Simulation summary

K5AuP2 [P6_3/mmc], K-site Rb (next to 7 K and 4 P), 1 in every 30 substituted | LDA (remark: doubtful: it includes the strain energy of another functional's geometry) | substitution energy E_sub 0.05 eV
rhombohedral ZnCdGe2O6 [R3, #146] | r2SCAN | harmonic average of the effective mass of holes over crystal directions 1.885 m₀ | alloy formation enthalpy from the R3c parent compounds ZnGeO3 and CdGeO3 25.81 meV atom⁻¹
tetragonal Th2NBiO [I-4m2, #119] | PBEsol | Debye temperature derived from elastic moduli 250.1 K
trigonal Pb6STe5 [P-3m1, #164] | r2SCAN | volume 33.4 A^3/atom
AgCuIn4 [P4/mmm] | HSE12+SOC | near-Fermi-level density of states (DOS, window half-width ≈ 0.4 eV) 0.297 states/eV per atom
beta-YF3-type ytterbium(III) fluoride(010) surface, t_film = 13.5 Å | PBEsol | surface energy 0.46 J/m^2
hexagonal Sc3MnAl3Si2(10-10) surface [P-62m, #189], t_film = 11.4 Å | HSE06 (remark: not the ground state) | calculated band-gap energy 0.00 eV
cubic copper(I) tetracyanoborate [P-43m, #215], cobalt incorporated on the boron sublattice (CoB), 1/4 substitution | HSE06 | calculated widest band gap in the vicinity of the Fermi level 1.988 eV | calculated occupied-unoccupied gap 1.351 eV | net μ_spin per cell 2 μB | maximum local spin moment 1.709 μB
hexagonal triiron carbide [P6_322, #182], neutral oxygen at an interstitial site (O_i), 24-atom supercell, elemental reference states | PBEsol | formation energy -0.69 eV
trigonal RbNiInCl6(11-20) surface [P312, #149], t_film = 6.3 Å | PBEsol | E_vac − E_CBM 5.56 eV
tetragonal hafnium(IV) oxide, rhodium incorporated on the hafnium sublattice (RhHf), 1/8 substitution | LDA | calculated occupied-unoccupied gap 0.264 eV
Sr4Si3GeF4 [Pm] | PBEsol | harmonic average of the effective mass of holes over crystal directions 1.092 m₀ | alloy formation enthalpy from the R-3m parent compounds SrGeF and SrSiF 2.705 meV atom⁻¹
rhombohedral Rh3Al4 [R-3m, #166], neutral hydrogen at an interstitial site (H_i), Rh-rich limit, 28-atom supercell | HSE06 (remark: doubtful: it includes the strain energy of another functional's geometry) | formation energy -0.03 eV
tetragonal Fe6CoPd3Ni2 [P4mm, #99], lithium incorporated on the palladium sublattice (LiPd) (site 2 of 3), 8.33% Li substitution | PBEsol (remark: doubtful: the k-mesh, or the interpolation on it, may be too coarse) | net μ_spin per cell 81.02 μB
La4SSe5 [Immm] | r2SCAN (remark: doubtful) | harmonic average of the effective mass of holes over crystal directions 0.777 m₀
TaNbSnO6 [Cm] | PBEsol (remark: doubtful: the cell and its end members may not have kept one structure) | alloy formation enthalpy from the C2/m parent compounds Ta2SnO6 and Nb2SnO6 -3.726 meV atom⁻¹